Task: estimate the r2SCAN+U result for CaCoF6 (R-3).
Answer: mean on-site force constant Φii of Ca 124 N/m, mean on-site force constant Φii of Co 734 N/m and mean on-site force constant Φii of F 149 N/m

Q: What does r2SCAN+U give for the K 2p3/2 XPS peak of K2BaMnV2O8 (P-3m1)?
A: The VBM-referenced binding energy (BE) is 293.22 eV.

Task: estimate the HSE06 + spin-orbit coupling result for CuAu-I ordered InGaAs2 (P-4m2).
Answer: thermoelectric power of the undoped crystal at 300 K -792 μV/K, thermoelectric power of the undoped crystal at 600 K -401 μV/K and thermoelectric power of the undoped crystal at 900 K -260 μV/K

Task: estimate the r2SCAN + spin-orbit coupling result for hole transport in BiCdO2Cl (P2_1/m).
Answer: S at carrier concentration 1e+18 cm⁻³ and T = 900 K 823 μV/K, S at carrier concentration 1e+19 cm⁻³ and T = 900 K 625 μV/K, S at carrier concentration 1e+20 cm⁻³ and T = 900 K 427 μV/K and S at carrier concentration 1e+21 cm⁻³ and T = 900 K 234 μV/K